Compound  Symmetry  Theory  Remark  Magnetization M [Bohr magnetons per atom]
Ba2Pd4Sb2Se  P-3m1  r2SCAN meta-GGA  -  0.00
Pb4Ta2TeSe3  R3m  r2SCAN+rVV10  the magnetic order is undecided  0.02
Ag2CuSbTe4  I-42m  r2SCAN meta-GGA  -  0.00
ilmenite-type zinc metagermanate  -  r2SCAN meta-GGA  -  0.00